1. KAuSe2 (space group P4/mbm), neutral Au vacancy, 32-atom cell, from the pure elements: hybrid DFT (HSE06) (remark: doubtful: it includes the strain energy of another functional's geometry) E_f 1.57 eV
2. In4PAs2Sb (space group P-4m2), neutral Sb interstitial, 32-atom cell, from the pure elements: DFT-PBEsol (remark: doubtful) E_f 2.44 eV
3. Ce5Si3 (space group I4/mcm), neutral Si vacancy (9-fold site), 32-atom cell, Ce-rich: DFT (r2SCAN) (remark: doubtful: it includes the strain energy of another functional's geometry) E_f 0.85 eV
4. Sr2Zn3InAl4 (space group P-4m2, No. 115), neutral Al vacancy (site 3 of 3), 30-atom cell, from the pure elements: DFT (r2SCAN) E_f 0.73 eV
5. Ca2ZnO3 (space group Immm), neutral O vacancy (site 1 of 2), 30-atom cell, from the pure elements: r2SCAN+D3(BJ) E_f 6.07 eV
6. Ta3Nb4Fe (space group P4/mmm, No. 123), neutral Nb vacancy (8-fold site), 32-atom cell, from the pure elements: DFT (r2SCAN) E_f 3.24 eV
7. ZrTiSe2Te2, neutral Ti-on-Te antisite in a sheet, 36-atom cell, from the pure elements: hybrid DFT (HSE06) (remark: doubtful: it includes the strain energy of another functional's geometry) E_f 2.38 eV
8. Mo7Ag (space group C2/m, No. 12), neutral Mo-on-Ag antisite defect, 32-atom cell, Ag-rich: WC (remark: doubtful: it includes the strain energy of another functional's geometry) E_f -2.31 eV